NaLaNiRuO$_{6}$ (R3) (element: Na) was studied in r2SCAN+U, where its mean binding energy of the Na equals 4.25 eV per atom, its mean voltage for removing all the Na equals 4.25 V, its swelling with the Na, against the emptied crystal equals 2.4 %, its energy above rivals with all the Na removed equals 158 meV per atom and its largest strain on taking out all its Na equals 1.0 %.